Computed values

Crystal, Space group, Case, Theory, Remark, Result
α-Al2O3, -, "vacancy–N complex (V_{Al}–N_{O}), charge -3, spin 1/2, about C1 symmetry, nucleus: O with 4 Al at 1.84 to 1.99 Å, 2.62 Å from the atom with the most spin", hybrid DFT (HSE06), -, isotropic ¹⁷O hyperfine constant A_iso -16.1 MHz; anisotropic part b of the ¹⁷O hyperfine interaction (A∥ = a_iso + 2b) -6.69 MHz; ¹⁷O nuclear quadrupole coupling e²Qq/h 2.36 MHz; asymmetry parameter η 0.47; Voronoi atomic spin population ρ 0.038 electrons; N_s↑ − N_s↓ in the atom's PAW sphere 0.002 electrons
m-HfO2, -, "Mn-on-Hf substitution (Mn_{Hf}), charge 0, spin 3/2, about C1 symmetry, nucleus: O with 1 Mn at 1.93 Å and 2 Hf at 2.14 to 2.19 Å, 1.93 Å from the atom with the most spin", PBEsol on HSE06 geometries, -, isotropic ¹⁷O hyperfine constant A_iso 0.82 MHz; anisotropic part b of the ¹⁷O hyperfine interaction (A∥ = a_iso + 2b) 3.72 MHz; ¹⁷O nuclear quadrupole coupling e²Qq/h -4.89 MHz; Voronoi atomic spin population ρ 0.041 electrons
quartz (SiO2), "P3221, No. 154", "P–Ga complex (P_{Si}–Ga_{Si}), charge -1, spin 1/2, about C1 symmetry, nucleus: O with 1 P at 1.60 Å and 1 Si at 1.61 Å, 1.6 Å from the atom with the most spin", r2SCAN on HSE06 geometries, this charge is never the stable one; in a test radical the isotropic part was over 25% off the all-electron value, isotropic ¹⁷O hyperfine constant A_iso -29.8 MHz; anisotropic part b of the ¹⁷O hyperfine interaction (A∥ = a_iso + 2b) -3.96 MHz